Simulation summary

compound  case  method  remark  result
isolated neutral Ni–Ru atom pair  state: lowest found, ratio: interaction energy / unscreened nuclear repulsion energy  scalar-relativistic r2SCAN  not checked against measurements  screening function Φ(R = 0.7 Å) 0.0217; screening function Φ(R = 0.8 Å) 0.0141; screening function Φ(R = 0.9 Å) 0.00933; screening function Φ(R = 1 Å) 0.00622; screening function Φ(R = 1.1 Å) 0.00410; screening function Φ(R = 1.2 Å) 0.00266
isolated neutral Kr–Zr atom pair  state: lowest found, ratio: interaction energy / unscreened nuclear repulsion energy  scalar-relativistic r2SCAN  not checked against measurements  screening function Φ(R = 0.3 Å) 0.131; screening function Φ(R = 0.35 Å) 0.102; screening function Φ(R = 0.4 Å) 0.0816; screening function Φ(R = 0.45 Å) 0.0669; screening function Φ(R = 0.5 Å) 0.0542; screening function Φ(R = 0.6 Å) 0.0349
isolated neutral H–As atom pair  state: lowest found, ratio: interaction energy / unscreened nuclear repulsion energy  scalar-relativistic r2SCAN  not checked against measurements  screening function Φ(R = 1.2 Å) -0.00355; screening function Φ(R = 1.3 Å) -0.00641
isolated neutral Be–Ir atom pair  state: lowest found, ratio: interaction energy / unscreened nuclear repulsion energy  scalar-relativistic r2SCAN  not checked against measurements  screening function Φ(R = 0.45 Å) 0.0680; screening function Φ(R = 0.5 Å) 0.0550; screening function Φ(R = 0.6 Å) 0.0370